Computed values

At the r2SCAN+U+rVV10 level, RbVBr₃ (P3̄c1) shows a mean Bader charge on rubidium atoms of 0.88 e, a mean Bader charge on vanadium atoms of 1.33 e and a mean Bader charge on bromine atoms of -0.73 e.